{"formula": "amorphous In-Zn oxide (In:Zn = 1:1)", "case": "In atom (bonded to 5 O; 3.19 Å from the defect) at an O vacancy (charge 0; the missing O was bonded to 2 In and 1 Zn; nearest metals Zn at 1.7 Å, In at 1.7 Å, In at 2.1 Å, In at 3.2 Å and In at 3.4 Å)", "xc": "DFT (r2SCAN)", "remark": "not checked against measurements; a learned potential made the glass; with the core hole its sign may differ", "initial-state In 1s binding-energy shift (relative to its element's mean in the defect-free film) [eV]": 0.21, "initial-state In 1s binding-energy shift (relative to the same atom without the defect) [eV]": -0.08}
{"formula": "a-HfO₂/a-SiO₂ between TiN(001) electrodes with 1.7 extra O atoms per nm²", "case": "Hf atom (bonded to 6 O at 1.95 to 2.34 Å; 3.6 Å into the amorphous HfO2 from the electrode's outer plane) in a stack", "xc": "DFT (r2SCAN)", "remark": "one small model of the interface", "Bader charge of Hf (ground state) [e]": 2.69}
{"formula": "clean Cu(111)", "case": "C atom (bonded to 3 H and Al; one of 2 alike) of intact adsorbed AlMe3, coverage 1.14 per nm²", "xc": "r2SCAN+rVV10", "shortest bond length C-H [Å]": 1.09, "longest bond length C-H [Å]": 1.10, "bond length C-Al [Å]": 1.98, "height above the adsorbate-free surface's top heavy atom [Å]": 3.0}
{"formula": "gas-phase reaction Sc(NMe2)3 + NH3 → Sc(NH2)(NMe2)2 + HNMe2", "xc": "ωB97M-V//PBE0-D3(BJ)", "remark": "not checked against measurements", "reaction enthalpy at 298 K [kJ/mol]": -4.1, "Gibbs energy of reaction at 298 K and 1 bar [kJ/mol]": -13, "Gibbs energy of reaction at 500 K and 1 bar [kJ/mol]": -21, "Gibbs energy of reaction at 700 K and 1 bar [kJ/mol]": -29}
{"formula": "the reaction IrCl* → Ir* + Cl* on Ir(111)", "xc": "harmonic transition-state theory on optB88-vdW//rev-vdW-DF2", "remark": "the same calculation in rev-vdW-DF2 missed its lab check on barriers", "log10 of the forward rate constant in s⁻¹ (200 °C)": 0.9, "log10 of the forward rate constant in s⁻¹ (300 °C)": 2.9, "log10 of the forward rate constant in s⁻¹ (400 °C)": 4.3, "log10 of the backward rate constant in s⁻¹ (300 °C, per site at unit coverages)": 11.3}
{"formula": "titanium nitride", "sg": "Fm3̄m", "case": "in tension along [211], other stresses relaxed", "xc": "DFT (r2SCAN)", "distance between the Ti-N neighbours that the load stretches most (at 12.5% tensile strain) [Å]": 2.307, "distance between the Ti-N neighbours that the load stretches most (at 15% tensile strain) [Å]": 2.360, "distance between the Ti-N neighbours that the load stretches most (at 17.5% tensile strain) [Å]": 2.420, "distance between the Ti-N neighbours that the load stretches most (at 20% tensile strain) [Å]": 2.482}
{"formula": "gaseous Ni(EtCp)H⁺", "case": "doublet, cation of: (ethylcyclopentadienyl)hydridonickel", "xc": "ωB97X-D3(BJ)", "Hirshfeld charge on the Ni atom [e]": 0.43, "Hirshfeld charge on the ethylcyclopentadienyl ligand [e]": 0.58, "Hirshfeld charge on the lone H on the central Ni [e]": -0.01, "Hirshfeld spin population on the Ni atom": 0.87, "Hirshfeld spin population on the ethylcyclopentadienyl ligand": 0.15, "Hirshfeld spin population on the lone H on the central Ni": -0.02}
{"formula": "surface reaction SiIN(C(CH₃)(NCH₃))(CH₃)(ads) → Me-amd(ads) + SiI(ads) on IrSi(011) (Si termination, b < a < c)", "case": "Me-amd: N,N'-dimethylacetamidinate", "xc": "rev-vdW-DF2", "remark": "not checked against measurements; an adsorbate has partly split", "reaction energy (each species adsorbed separately) [eV]": 0.41}
{"formula": "monoclinic (P21/c) HfO2 with Zr on 25% of the cation sites, with the dopants filling adjacent cation planes in turn, normal to the polar phase's c axis", "case": "stress-free, Hf24Zr8O64 cell", "xc": "r2SCAN+rVV10", "remark": "not checked against measurements", "Hill bulk modulus [GPa]": 186, "Hill shear modulus [GPa]": 102}
{"formula": "CH₄ on aminated m-HfO₂(001) with 3.8 nm⁻² of bridging NH₂ and 3.8 nm⁻² of bridging OH", "case": "coverage 0.95 per nm², intact", "xc": "RPBE-D3//r2SCAN+rVV10", "remark": "not checked against measurements; the surface is metastable, as it has a lower form", "adsorption energy (negative if bound) [eV]": -0.24}
{"formula": "beta-silicon nitride", "case": "P(N) center, charge +1, spin 1/2, on the N site with 3 Si at a mean 1.73 Å, about C3h symmetry, nucleus: P with 3 Si at 2.12 to 2.13 Å, part of the defect and with the most spin", "xc": "DD-PBE0 on HSE06 geometries", "remark": "this charge is never the stable one; the isotropic part lacks core polarization", "isotropic ³¹P hyperfine coupling a [MHz]": 252, "axial ³¹P hyperfine coupling b (A∥ = a + 2b) [MHz]": 265}
{"formula": "gaseous tin tetrabromide (SnBr4)", "case": "Sn atom (bonded to 4 Br), isolated molecule", "xc": "r2SCAN+rVV10", "bond length Sn-Br [Å]": 2.45}